ordered LaAl0.75Ga0.25O3 in P-1 by HISS → electron effective mass 0.58 m0
RbKCaH4 in I4mm by LDA (remark: doubtful) → electron effective mass 1.10 m0
ZrSHCl in R3m, nanosheet, 2-layer slab by LDA → electron effective mass 2.90 m0
Nb3TeCl7 in P-3m1, nanosheet, 1-layer by r2SCAN+D3(BJ) → electron effective mass 2.29 m0
AgAu3Hg4Se3S in P1 by PBEsol → electron effective mass 0.23 m0
K2SBr3Cl3 in Fmm2 by PBEsol+D3(BJ) → electron effective mass 0.31 m0
Hf4TeSe3H4I4 in R3m by r2SCAN+D3(BJ) → electron effective mass 0.65 m0
NaH2I in P21/m by LDA → electron effective mass 0.48 m0